crystal & space group & functional & remark & formation energy referenced to the Cm phases of Al$_5$Sb$_2$As$_3$ and Ga$_5$Sb$_2$As$_3$ [meV atom⁻¹] \\
\hline
Al2Ga3Sb2As3 & Cm & HSE06 hybrid DFT & doubtful: it includes the strain energy of another functional's geometry & -5.815 \\